Simulation summary

Formula  Symmetry  Case  Method  Remark  Result
Sr2TeF2  I4/mmm  europium replacing strontium  r2SCAN with HSE06 band edges  -  zero-phonon line for electron capture in charge state +1 2.61 eV; d_FC (electron capture, initial charge state +1) 0.35 eV; average phonon energy for electron capture in charge state +1 30 meV; lower bound on the electron–phonon coupling strength (Huang–Rhys S) for electron capture at defect charge +1 11.6; classical barrier height E_b for radiationless electron capture at defect charge +1 3.70 eV; luminescence band maximum for radiative capture of an electron by the defect with charge +1 2.26 eV
orthorhombic lutetium orthoaluminate  -  (001) slab, O-terminated, with 2 O and Lu beneath, from the bulk band edges  HSE06 hybrid DFT  -  valence band maximum below the vacuum level 7.10 eV
BaSnS2  P2_1/c  (100) slab, S-terminated, with Sn and S beneath, from the bulk band edges  r2SCAN+rVV10  -  valence band maximum below the vacuum level 6.16 eV
YSc3(BO3)4  R32  (01-12) slab, terminated by a half layer of O, with YBO (out of YScB2O2), a half layer of O and O beneath and, on the other side, terminated by a half layer of O, with ScBO (out of YScB2O2), a half layer of O and O beneath  r2SCAN meta-GGA  -  γ_avg 1.10 J m⁻²; E − E_VBM of occupied surface states 0.64 eV; offset of the empty surface band minimum below the bulk CBM 0.41 eV; azimuthally averaged mean surface stress (tensile > 0) 0.7 N/m
LaRhF6  R-3  (01-12) slab, F-terminated, with 2 F beneath  r2SCAN meta-GGA  -  surface energy σ 0.54 J m⁻²
Sr2Sb2O2Se3  C2/m  fluorine replacing oxygen, at the allowed chemical potentials that minimize its formation energy  r2SCAN with HSE06 band edges  further charges may be stable; By its imaginary polar vibration the perfect crystal would distort at 0 K, and these numbers are for the undistorted form  E_form (E_F at midgap) 1.06 eV
Al3BC3  P63cm  C vacancy, site 6c at 0.33 0 0.02  DD-RSH-CAM  further charges may be stable  (+2/+1) level relative to the valence band maximum 1.51 eV; (+2/+1) level's depth below the conduction band minimum 1.41 eV; (+1/0) level relative to the valence band maximum 1.94 eV; (+1/0) level's depth below the conduction band minimum 0.98 eV; (0/-1) level relative to the valence band maximum 2.69 eV; (0/-1) level's depth below the conduction band minimum 0.22 eV
Eu3NbO6  P2_1/c  (001) slab, O-terminated, with 2 Eu beneath and, on the other side, O-terminated, with O and EuNb beneath  r2SCAN meta-GGA  -  γ_avg 1.05 J m⁻²; azimuthally averaged mean surface stress (tensile > 0) 0.5 N/m
NaSmSe2  R-3m  interstitial H  r2SCAN+rVV10 with HSE06 band edges  4f levels left out  (+1/-1) level relative to the valence band maximum 1.41 eV; (+1/-1) level's depth below the conduction band minimum 1.13 eV
Pr3NbO7  Cmcm  (001) slab, terminated by 2 O, with PrNb beneath, from the bulk band edges  HSE06 hybrid DFT  4f levels left out  valence band maximum below the vacuum level 6.73 eV
MgAs2  I4_122  (100) slab, As-terminated, with 2 Mg beneath, from the bulk band edges  r2SCAN meta-GGA  -  valence band maximum below the vacuum level 5.68 eV
Ag2W2O7 (silver pyrotungstate)  P-1  (100) slab, O-terminated, with O and O beneath, from the bulk band edges  r2SCAN meta-GGA  -  CBM depth below vacuum 4.76 eV
PtO2  R-3m  -  r2SCAN+rVV10  -  single-layer ionisation potential 7.29 eV; electron affinity E_EA of the free-standing monolayer 5.16 eV; out-of-plane distance between a layer's outermost nuclei 1.89 Å; strain ε of the layer when freed from the bulk -0.3 %; repeat distance per layer in the bulk 4.21 Å; nearest atom-pair distance across the interlayer gap 2.95 Å
CuCrO2 (copper(I) chromite)  R-3m  (01-15) slab, terminated by a half layer of Cu, with CrO2 beneath  r2SCAN+U  -  calculated band gap at the surface 1.14 eV
Y3ScO6  Ia-3  (201) slab, Y-terminated, with YO2 beneath, from the bulk band edges  r2SCAN meta-GGA  -  CBM depth below vacuum 0.80 eV
Ag6SiO4(SeO4)  I4_1/amd  aluminum replacing silicon, chemical potentials set by the host's decomposition products  r2SCAN with HSE06 band edges  -  E_form (E_F at midgap) 1.29 eV